At the rev-vdW-DF2 level, the band of the O-H stretch of weakly hydrogen-bonded OH bonded to Si (one mode per cell) at the reacting site before the step O-SiMe3* + InMe3 → O-InMe2* + SiMe4 (earlier: SiMe3(NMe2) binds at O-H and loses NMe2 as HNMe2) on α-cristobalite SiO2(101) with 4.9 single silanols per nm² (1.6 nm² cell) (remark: such values missed their lab check in r2SCAN+rVV10) shows a harmonic normal-mode frequency of 3618 cm-1.